DFT (LDA) predicts that Zn3CaSeTe3 (space group R3m, rhombohedral) ((0001)-plane biaxial strain: -1.6%) has a cell volume per atom of 28.3 Å^3/atom.